Calculated properties

CsCl-type PdBe
functional: DFT-PBE
ρ: 8.47 g cm⁻³
energy above the convex hull of competing phases: -139 meV atom⁻¹
atomisation energy per atom: 4.30 eV atom⁻¹
electronic density of states at the Fermi level N(EF): 0.49 per eV per atom
lab value: density = 8.54 g/cm³ (X-ray density)

V₂B₃ [Cmcm]
functional: DFT-PBE
calculated energy band gap: 0.00 eV